First-principles data

When Ru2Pd3Si10 (I4/mmm) is calculated with SCAN (remark: doubtful: it includes the strain energy of another functional's geometry), the formation energy from the elements is -0.28 eV per atom.

We ran PET-OMat-S (machine-learned potential) on HfW5N6 (C2/m) and found that its formation energy from the elements is -0.25 eV per atom.

We ran PBEsol on WRuP2Cl2 (P-6m2) (remark: doubtful: it includes the strain energy of another functional's geometry) and found that its formation energy from the elements is -0.11 eV per atom.

We ran PBEsol on HgCdSSe (P3m1) and found that its formation energy from the elements is -0.37 eV per atom.